At the transition-state theory on optB88-vdW//r2SCAN+rVV10 level, the reaction MoCl5 → MoCl4* + Cl* at a full inhibitor layer of butylphosphonic acid (bound by BuPO3H2 → PC4H10O3* + ½ H2; 5.4 per nm²) on clean (111) surface of copper (at a gas pressure of 10 Pa, in a 1.48 nm² simulation cell) (remark: not checked against measurements; a higher saddle may lie on the way; a lower path may exist; from a constrained structure, not a true saddle; the adsorbed precursor is ionized, so this holds only at about one per cell; the inhibitors move aside, over an unknown barrier; the top may be a constrained point on the way into the layer; with estimated vibrations) shows an activation energy for reaction out of the adsorbed state from the Arrhenius equation at 400 °C of 3.47 eV, a log10 of the first-order rate constant for reaction of the adsorbed species, in s⁻¹, at 400 °C of -13.2 and a lg(rf / s⁻¹) per site, reverse reaction excluded, T = 400 °C of -19.8. At the transition-state theory on optB88-vdW//r2SCAN+rVV10 level, the reaction CoCp(CO)2 → Co(C5H5)(CO)* + CO (CoCp(CO)2 = dicarbonyl(cyclopentadienyl)cobalt) on amorphous Si3N4 with 4.3 NH2 and 4.3 NH per nm² (1.16 nm² cell, gas at 10 Pa) (remark: r2SCAN+rVV10 missed its lab check on sticking probabilities; a spin crossing wasn't calculated; its edge-sharing tetrahedra may be unusually reactive; its electronic state is in doubt; one patch of a glass that a learned potential made; the slab has a lower form; with estimated vibrations) shows an activation energy for reaction out of the adsorbed state from the Arrhenius equation at 250 °C of 1.45 eV, a log10 of the first-order rate constant for reaction of the adsorbed species, in s⁻¹, at 250 °C of -2.8, a base-10 logarithm of the reverse rate coefficient in s⁻¹ at 250 °C of 8.0 and a log10 of the reaction probability per surface collision at 250 °C of -13.1.